First-principles data

[r2SCAN] underdense amorphous InGaZnO4 of density 4.75 g/cm³, O atom (bonded to 2 In and 1 Ga; 3.44 Å from the defect) at an O vacancy holding two H (charge +2; as one H on metal and a hydroxyl; the missing O was bonded to 2 In and 1 Zn; nearest metals In at 2.0 Å, Zn at 2.5 Å, Zn at 2.8 Å, Zn at 3.7 Å and Ga at 4.0 Å) (remark: not checked against measurements; a learned potential made the glass; includes a lasting rearrangement of the glass; without the cell's charged background, about 0.2 eV higher per unit of positive charge; with the core hole its sign may differ): O 1s BE shift (initial state only) vs. mean O BE of the defect-free film = 0.91 eV, change in the atom's initial-state O 1s binding energy on introducing the defect = 0.46 eV
[scalar-relativistic r²SCAN] pair of neutral Si and Mn atoms in vacuum, lowest state found, V(r)/(Z_1Z_2e²/4πε_0r) (remark: not checked against measurements): Coulomb screening factor for atoms 0.45 Å apart = 0.0872, Coulomb screening factor for atoms 0.5 Å apart = 0.0718, Coulomb screening factor for atoms 0.6 Å apart = 0.0506, Coulomb screening factor for atoms 0.7 Å apart = 0.0368, Coulomb screening factor for atoms 0.8 Å apart = 0.0259, Coulomb screening factor for atoms 0.9 Å apart = 0.0176
[HSE06] bixbyite In2O3 in Ia-3, Bi on In's site, on the In site with 6 O neighbours at a mean 2.19 Å, net spin 0 μB at charge +2 and 1 μB at charge +1, in a metastable form at charge +2 (remark: such values missed their lab check): relaxation energy in charge state +2, from the equilibrium geometry of charge state +1 = 0.97 eV, Huang–Rhys factor S for relaxation in charge state +2 from the geometry of charge state +1 = 17, effective mode energy in charge state +2, one-dimensional +2/+1 configuration coordinate = 53 meV, effective mode energy in charge state +1, one-dimensional +2/+1 configuration coordinate = 49 meV
[transition-state theory on r²SCAN+rVV10] bare W(110), reaction Mo(CO)6 → Mo(CO)5* + CO* at a full inhibitor layer of acetylacetone (enol) (bound by Hacac → C5H7O2* + ½ H2; 2.7 per nm²), 1.48 nm² cell, gas at 10 Pa (remark: not checked against measurements; from a constrained structure, not a true saddle; other bonds change too; the inhibitors move aside, over an unknown barrier; the product can fall back, so it assumes a further step that takes 1 s; the top may be a constrained point on the way into the layer; with estimated vibrations): log10 of the site-normalised net rate (s⁻¹) at 150 °C, parallel reactions not considered = -17.8, log10 of the site-normalised net rate (s⁻¹) at 250 °C, parallel reactions not considered = -15.1, log10 of the site-normalised net rate (s⁻¹) at 350 °C, parallel reactions not considered = -14.9
[r²SCAN + transition-state theory] a-In-Ga-O (In:Ga = 1:1) containing an H_i defect, mean across sites (remark: a learned potential made the glass; not checked against measurements; in r2SCAN it would probably ionise first at some sites): base-10 logarithm of the transition-state-theory rate (per second) of the lowest-barrier H hop between metal neighbors, q = -1, 100 °C = 2.6, base-10 logarithm of the transition-state-theory rate (per second) of the lowest-barrier H hop between metal neighbors, q = -1, 250 °C = 5.7, base-10 logarithm of the transition-state-theory rate (per second) of the lowest-barrier H hop between metal neighbors, q = -1, 400 °C = 7.3
[HSE06] chlorine incorporated in place of oxygen in an amorphous oxide of In, Ga and Zn in the atomic ratio 2:1:1, local environment of the original O: Ga–O 1.86 and 1.88 Å, Zn–O 2.10 Å, In–O 2.14 Å (remark: a learned potential made the glass; not checked against measurements; one site in one model): transition level (-/+) below Ec = -1.33 eV
[LAK on r²SCAN geometries] amorphous multicomponent oxide with In, Ga and Zn cations in a mole ratio of 2:2:1, Ga atom (bonded to 4 O at 1.82 to 1.87 Å) (the lower in coupling of 2 such), non-defective cell, melt-quench realization 8 (remark: such values missed their lab check; a learned potential made the glass): quadrupole interaction constant C_Q of the ⁷¹Ga nucleus = 17.1 MHz
[binary-encounter-Bethe (BEB) theory on Hartree-Fock orbitals with an ωB97M-V threshold] gaseous WF4, name: tungsten tetrafluoride (remark: not checked against measurements; Hartree-Fock's electronic state may differ from DFT's): total electron ionization (EI) cross-section maximum = 7.43 Å², electron energy at which the ionization cross section peaks = 116 eV
[r2SCAN] tetragonal (P42/nmc) ZrO2 with Be on 3.12% of the cation sites and compensating vacancies on 1.56% of the O sites, clamped to the polar phase's (001) plane at 0% biaxial strain, in its own lowest orientation, one quasi-random Zr31BeO63 cell (remark: the same calculation in r2SCAN+rVV10 missed its lab check; the tetragonal cell is distorted, and is tetragonal only on average): tr(ε^S)/3 (static, relative) = 33.7, out-of-plane static dielectric constant (constant strain, c axis in plane) = 41.4, smallest principal value of εr^S (static) = 18.4, median principal value of the static relative permittivity tensor, constant strain = 38.3, highest principal static k value at fixed strain = 44.4
[r²SCAN on r²SCAN+rVV10 geometries] clean TiN(100) surface, C atom (bonded to 3 H and N; one of 2 alike) of intact adsorbed 1,3-dimethylimidazol-2-ylidene, 0.86 nm⁻² coverage: Q_Bader of C (ground state) = 0.37 e
[r²SCAN+rVV10] hydroxylated α-Al2O3(0001), with 15.3 bridging OH per nm², band of the O-H stretch of OH bonded to two Al (the lower in wavenumber of 2 such; one mode per cell) at the reacting site before the step O-H* + O-HfCl3* → (O)2HfCl2* + HCl (earlier: HfCl4 binds at O-H and loses Cl as HCl), 1.4 nm² cell (remark: not checked against measurements): integrated IR absorption intensity per cell, polarised along the surface normal = 11 km/mol
[r²SCAN + T-matrix and Boltzmann transport] 4H-SiC in P63mc, F on C's site, 4H polytype, hexagonal (h) C site, charge +1, F relaxed off the site, no free-carrier scattering, 1e20 defects/cm³, averaged over directions (remark: this method missed its lab check on dopants that give free carriers): LTC at 300 K with the defect modelled solely by its mass difference ΔM = 416 W/(m·K)
[r2SCAN] monoclinic HfO2 in P21/c, C on O's site next to Zr on Hf's site, charge +4, at a 3-fold site of O, C1 symmetry, local vibrational mode: the highest of 3, mainly a stretch of O-C: KE(defect C)/KE(mode) = 0.61, fractional contribution to the kinetic energy of the mode from one oxygen atom located 1.30 Å from the defect carbon = 0.32, fractional contribution to the kinetic energy of the mode from one oxygen atom located 1.32 Å from the defect carbon = 0.07
[RPBE//rev-vdW-DF2] the reaction CH3CH(CH2)NC(CH3)NCH(CH3)CH3* → CH3CH(CH3)NC(CH3)N* + CH3CHCH2* on Al/Ni-terminated NiAl(110) (remark: not checked against measurements): ΔEr (each adsorbed species calculated separately) = -0.33 eV
[ωB97X-D3(BJ)] gaseous TiF4(C2H4)⁻, doublet, in loosely held pieces, anion of: (ethylene)tetrafluorotitanium: minimum interatomic separation between Ti and F = 1.860 Å, minimum interatomic separation between Ti and C = 4.146 Å
[HSE06 on r²SCAN+rVV10 geometries] Hf0.5Zr0.5O2 in the polar orthorhombic Pca2_1 phase, ε = +1% (biaxial), (111) film, Hf16Zr16O64 SQS supercell, uniform P reversal, spacer and polar layers trading places (remark: not checked against measurements; may be too low, as this method's own top may lie elsewhere; another path to the same state is lower): polarisation switching barrier = 46.8 meV per formula unit
[harmonic transition-state theory on rev-vdW-DF2] bond scission of adsorbed CO2 that gives CO* and O* on nickel (111) (remark: this method missed its lab check on barriers): base-10 logarithm of the forward reaction rate constant in s⁻¹ at 200 °C = 6.4, base-10 logarithm of the forward reaction rate constant in s⁻¹ at 300 °C = 7.2, base-10 logarithm of the forward reaction rate constant in s⁻¹ at 400 °C = 7.7, log10 of the reverse rate coefficient in s⁻¹ per surface site at 300 °C, for unit coverages of the reacting species = -0.8, log10 of the reactive sticking probability at 300 °C = -5.4
[ωB97M-V/C-PCM//B3LYP-D4] F⁻-induced Si–O bond scission in the SiO2 model cluster Si(OSiH3)F2-OSiH3 in water, 1 M etchant, 3 more waters treated explicitly, associative channel (remark: this method missed its lab check): relative Gibbs energy of the pre-reactive complex (25 °C, separated reactants as zero) = 24.3 kJ mol⁻¹, ΔG of the first intermediate (adduct) vs. separated reactants at 25 °C = -12.1 kJ mol⁻¹, relative free energy of TS2 at 25 °C (Si-O bond formation, separated reactants taken as zero) = 8.6 kJ mol⁻¹, Gibbs free energy change from the separated reactants to the second intermediate, an adduct, at 25 °C = 3.3 kJ mol⁻¹, free energy of the third transition state (3 hydrogen transfers) relative to the isolated reactants at 25 °C = 49.1 kJ mol⁻¹, G_rel of the 3rd intermediate (adduct, T = 25 °C, zero at isolated reactants) = 23.9 kJ mol⁻¹
[r²SCAN-D4//ωB97X-D3(BJ)] the gas-phase dissociative ionization e⁻ + Pt(C2H4)(CO)3 → Pt(C2H4)(CO)2⁺ + CO + 2 e⁻ (remark: not checked against measurements): thermochemical threshold Eth(0 K) = 8.92 eV
[transition-state theory with Eckart tunneling on ωB97M-V//ωB97X-D3(BJ)] the gas-phase ligand exchange MoF6 + AlH(CH3)2 → MoHF5 + Al(CH3)2F (remark: not checked against measurements; overstated, as the saddle lies below the reactants; the pair may be trapped as a complex): log10 of the high-pressure-limit rate constant (cm³ molecule⁻¹ s⁻¹) at 100 °C = -14.0, log10 of the high-pressure-limit rate constant (cm³ molecule⁻¹ s⁻¹) at 200 °C = -14.0, log10 of the high-pressure-limit rate constant (cm³ molecule⁻¹ s⁻¹) at 300 °C = -13.9, log10 of the high-pressure-limit rate constant (cm³ molecule⁻¹ s⁻¹) at 400 °C = -13.9
[HSE06] polar orthorhombic (Pca21) Hf0.5Zr0.5O2 with Ca on 6.25% of the cation sites and compensating vacancies on 3.12% of the O sites, stress-free, one quasi-random Hf15Zr15Ca2O62 cell (remark: not checked against measurements): calculated bandgap (counting any defect levels) = 5.15 eV
[ωB97M-V/SMD//B3LYP-D4] transition state 3 of the Si(GeH3)2(OH)-GeH3 + HF2⁻ reaction in water (Si–Ge scission pathway, cluster model of SiGe), 3 further explicit waters, etchant at 1 mol/L, associative path; at this point: H transfer: IAO net charge q(Si) of the central atom = 1.17 e, IAO partial charge of the leaving germanium atom = -0.39 e
[TASK on r²SCAN geometries] Si3Ge (P-4m2) with Bi on 6.25% of the Ge sites (7.5×10²⁰ cm⁻³), ordered alloy, periodic array of neutral dopants, at the undoped r2SCAN lattice, no spin-orbit coupling (remark: not checked against measurements): shift of the valence band maximum on doping, referenced to the host atomic cores = -0.029 eV, spectral weight retained by the valence band edge = 99 %, VBM weight on Bi = 2.7 %, energy shift of the bottom of the conduction band on doping, with the cores of the host atoms lined up = -0.255 eV, retained spectral weight at the conduction band minimum (CBM) = 88 %, Bi contribution to the conduction band minimum = 8.3 %
[r2SCAN] RuAl in Pm-3m, in shear on (110) along [1-11], other stresses relaxed: min. phonon freq. (14% shear strain, small-supercell q-points, excl. Γ acoustic modes, imaginary if < 0) = 2.31 THz, min. phonon freq. (17.5% shear strain, small-supercell q-points, excl. Γ acoustic modes, imaginary if < 0) = 1.25 THz
[r2SCAN] Ni2SbTe2 in #194, r²SCAN geometry (remark: without dispersion, so weakly bound layers or chains may lie too far apart): ρλ along the a axis at constant λ = 15.9 ×10⁻¹⁶ Ω m², ρλ along the c axis at constant λ = 56.0 ×10⁻¹⁶ Ω m², ρλ (constant λ, from direction-averaged σ) = 20.9 ×10⁻¹⁶ Ω m²
[r²SCAN+rVV10] clean molybdenum (110) surface, inhibitor layer of p-toluidine (bound by toluidine → C7H8N* + ½ H2), in-plane cell area 1.54 nm², areal density of 0.7 molecules/nm²: mean interatomic distance of the C-Mo bonds to the surface = 2.45 Å, mean interatomic distance of the N-Mo bonds to the surface = 2.27 Å, average total Bader charge of the largest chemisorbed fragment of a molecule = -1.23 e, Δμz of the cell relative to the uninhibited surface, with z along the outward normal and positive meaning positive end outward = 0.82 e Å
[HSE06-D3(BJ)//r²SCAN+rVV10 with a ωB97M-V cluster correction] Si(111), with one H on each top Si atom, etch step (*Si)GeBr3 → *SiBr + GeBr2(g) (GeBr2 leaving), 1.15 nm² cell (remark: not checked against measurements): E_rxn to the adsorbed product state = 0.30 eV
[PW6B95-D3(BJ)//ωB97X-D3(BJ)] reactant complex of the gas-phase reaction Al(CH3CH(CH3)O)(CH3)2 + Si(NH2)4 → Al(NHSi(NH2)3)(CH3CH(CH3)O)(CH3) + CH4, singlet; second reactant: a molecular model of an amino group; surface modeled: silicon nitride (remark: not checked against measurements): ΔH(298 K) relative to separated reactants = -115.2 kJ mol⁻¹
[LAK with a full core hole on r²SCAN geometries] amorphous InZnO_x (In/Zn = 1/1), O atom (neighbours Zn at 1.93 Å (which has 4 O), Zn at 1.96 Å (2 O), Zn at 1.97 Å (5 O), In at 2.12 Å (5 O); 3.06 Å from the defect) at an O vacancy (charge 0; the missing O was bonded to 1 In and 3 Zn; nearest metals Zn at 1.4 Å, Zn at 1.8 Å, Zn at 1.9 Å, In at 2.3 Å and Zn at 3.0 Å), broadening = 1 eV, energy calibrated to expt. ZnO peak (remark: not checked against measurements; a learned potential made the glass): σ_peak (O K-edge absorption, 1st of 3 peaks) = 0.81 Mb, cross section at the 2nd of 3 maxima in the O K-edge NEXAFS = 0.97 Mb, O K-edge XANES peak cross-section (peak 3 of 3) = 0.39 Mb
[CCSD(T)//PBE0-D3(BJ)] the gas-phase reaction WO2Cl2 + SiH4 → WO2HCl + SiH3Cl (remark: not checked against measurements): enthalpy of activation at 298 K (one step, relative to separated reactants) = 106.8 kJ mol⁻¹
[optB88-vdW//rev-vdW-DF2] surface reaction RuO2_ads → RuO_ads + O_ads on Ru(0001) with 3.9 × 10¹⁴ cm⁻² of preadsorbed C, 1.02 nm² of surface per periodic cell (remark: the same calculation in rev-vdW-DF2 missed its lab check on clean surfaces' barriers; the search may have missed a lower arrangement of the layer; the clean surface was searched harder than the layer): change in transition-state energy from the clean surface, with both energies relative to the gas = 0.55 eV
[transition-state theory on optB88-vdW//r²SCAN+rVV10] bare WC(0001), ending in W, bis(ethylcyclopentadienyl)ruthenium adsorbed on a full inhibitor layer of aniline (bound by aniline → C6H6N* + ½ H2; 3.4 per nm²), less one molecule per cell,, 0.88 nm² cell, gas at 10 Pa (remark: not checked against measurements; crowded by its periodic images; with estimated vibrations): log10 of the fractional coverage of physisorbed or chemisorbed intact molecules in equilibrium with the gas at 250 °C, not counting reactions = -0.6